- wurtzite OZn, V_O, net spin 1 μB at charge +1 and 0 μB at charge 0: HSE06 (remark: one charge is never the lowest (negative U); such energies were too low in their lab check) vertical emission energy if radiative (electron capture at charge +1) 0.06 eV, vertical photoionization energy (electron release from charge 0) 2.25 eV, vertical emission energy if radiative (hole capture at charge 0) 0.29 eV, vertical photoionization energy (hole release from charge +1) 2.48 eV
- Ge–H bond oxidation in GeH2(GeH3)-H (germanium cluster model) by aqueous H2O2, 3 further explicit waters, etchant at 1 mol/L, one-step oxidation: ωB97M-V/SMD//B3LYP-D4 (remark: this method missed its lab check) Gibbs energy of the reactant complex relative to the separated reactants (25 °C) 28.0 kJ/mol, Gibbs energy of the product complex relative to the separated reactants (25 °C) -335.4 kJ/mol
- gaseous SiBr, name: bromosilylidyne radical: ωB97M-V//ωB97X-D3(BJ) adiabatic ionization energy 7.10 eV
- low-density a-InGaZnO4 (ρ = 5.53 g/cm³), H atom (neighbours Zn at 1.62 Å (which has 3 O), Zn at 1.69 Å (3 O); nearest O at 2.75 and 2.84 Å) at an O vacancy holding one H (charge 0; as H on metal; the missing O was bonded to 1 In and 2 Zn; nearest metals Zn at 1.3 Å, Zn at 2.1 Å, In at 2.1 Å, Ga at 3.1 Å and Zn at 3.7 Å): r²SCAN (remark: not checked against measurements; a learned potential made the glass; it may ionize in a larger cell; this form is never the stable one in HSE06) isotropic ¹H hyperfine coupling 101 MHz, principal ¹H hyperfine value (smallest in size) 99.0 MHz, principal ¹H hyperfine value (middle in size) 99.0 MHz, principal ¹H hyperfine value (largest in size) 105 MHz
- isolated neutral Zn–Lu atom pair, lowest electronic state found, head-on collision, by centre-of-mass energy: scalar-relativistic PBE0 (remark: not checked against measurements) distance of closest approach (at 1000 eV) 0.650 Å, distance of closest approach (at 3000 eV) 0.4743 Å
- AsIn4P3 (P-43m, cubic), Mg_i, an ordered alloy: DD-RSH-CAM + a hydrogenic model with r²SCAN's band mass (remark: a lower state may be missing; this method missed its lab check) transition level above valence band (+2/+1) 1.15 eV, transition level below conduction band (+2/+1) 0.03 eV, transition level above valence band (+1/0) 1.18 eV, transition level below conduction band (+1/0) 0.00 eV
- amorphous In-Ga oxide (In:Ga = 2:1), Ga atom (neighbours O at 1.83, 1.85 and 1.88 Å; H at 1.60 Å; nearest metal Ga at 3.10 Å; 1.6 Å from the defect) at an O vacancy holding one H (charge 0; as H on metal; the missing O was bonded to 2 In and 2 Ga; nearest metals Ga at 1.9 Å, Ga at 2.1 Å, In at 2.2 Å, In at 2.6 Å and Ga at 3.4 Å): r²SCAN (remark: not checked against measurements; a learned potential made the glass; it may ionize in a larger cell; this method's Ga and In couplings were 30 to 70% too small in two measured radicals; the isotropic part lacks core polarization; this form is never the stable one in HSE06) isotropic ⁶⁹Ga hyperfine coupling 356 MHz, principal ⁶⁹Ga hyperfine value (smallest in size) 340 MHz, principal ⁶⁹Ga hyperfine value (middle in size) 341 MHz, principal ⁶⁹Ga hyperfine value (largest in size) 387 MHz
- hydroxylated α-Al2O3(0001) surface with 15.3 bridging OH groups per nm², C atom (bonded to 3 H and Al; one of 2 alike) of intact adsorbed AlMe2Cl, coverage 0.73 per nm²: r²SCAN+rVV10 bond length C-H 1.10 Å, bond length C-Al 1.97 Å, height above the adsorbate-free surface's top heavy atom 2.7 Å